Computed values

According to DFT (LDA), InAl4GaN6 (space group P3m1) (biaxial ε∥ = +1%, (10-10) plane) has an effective mass of electrons of 0.33 m_0.
According to SCAN, Ta2O5 (space group Cmmm) (biaxially strained by +3% in the (001) plane, cell otherwise fixed) (remark: doubtful) has an effective mass of electrons of 0.45 m_0.
According to DFT-r2SCAN, rock-salt RbBr (space group Fm-3m) has an effective mass of electrons of 0.39 m_0.
According to PBE+D3(BJ), Sb2SSeI2 (space group P21/m) (remark: doubtful) has an effective mass of electrons of 0.31 m_0.
At the DFT-PBEsol level, Li2ScYS4 (space group C2/m) (remark: doubtful) shows an effective mass of electrons of 0.52 m_0.
At the DFT-PBEsol level, Sc2GaN3 (space group P-3m1) (biaxial ε∥ = +1.2%, (0001) plane) shows an effective mass of electrons of 0.39 m_0.
At the rev-vdW-DF2 level, CdSnO2 (space group P4mm) shows an effective mass of electrons of 0.38 m_0.
At the DFT-r2SCAN level, a 2D form of Zr2S3Se (biaxial strain ε∥ = -0.8%) (remark: doubtful) shows an effective mass of electrons of 1.72 m_0.